DFT results

| Crystal | System | Method | Remark | Result |
|---|---|---|---|---|
| elementary step Ni(CH2CHCH2)2* → Ni(CH2CHCH2)(CH2CHCH)* + H* on NiAl(110) (Al/Ni termination, Ni precoverage 22.4 nm⁻²) | surface cell area 0.94 nm² | optB88-vdW//rev-vdW-DF2 | the same calculation in rev-vdW-DF2 missed its lab check on clean surfaces' barriers; the surface itself rearranges; the layer rearranges into a higher form than its reference, and a lower one may exist; an adsorbed state may be short-lived | activation barrier from the adsorbed reactant 0.99 eV |
| a-In–Ga–Zn–O with cation ratio In:Ga:Zn = 2:3:1 | Zn atom (neighbours O at 1.88, 1.91, 2.09 and 2.18 Å; nearest metal Ga at 2.90 Å; 5.64 Å from the defect) at an O vacancy with one H 6.0 Å away (charge 0; as H on metal; the missing O was bonded to 1 In and 2 Ga; the metals nearest to the vacant site are In at 2.0 Å, Zn at 2.2 Å, Ga at 2.5 Å, Ga at 3.0 Å and In at 3.1 Å) | HSE06 on r²SCAN geometries | not checked against measurements; a learned potential made the glass; the isotropic part lacks core polarization; this form is never the stable one in HSE06 | isotropic ⁶⁷Zn hyperfine coupling 32.0 MHz; principal ⁶⁷Zn hyperfine value (smallest in size) 22.3 MHz; principal ⁶⁷Zn hyperfine value (middle in size) 30.0 MHz; principal ⁶⁷Zn hyperfine value (largest in size) 43.8 MHz |